DFT results

diffusion of the pair of substitutional Mn and a vacancy on Al sites along the (112)[1-10] symmetric tilt grain boundary in θ-CuAl2
functional: r2SCAN meta-GGA
remark: not checked against measurements; the defect's lowest form includes an antisite, and might come apart
defect formation energy at the boundary minus that of the same defect in bulk CuAl2: -1.03 eV